MACE-MPA-0 (machine-learned potential) run on In4AlN5 (space group R3m, #160), O_N (site 5 of 5), on 1 of 15 sublattice sites finished: ΔE_sub = -2.93 eV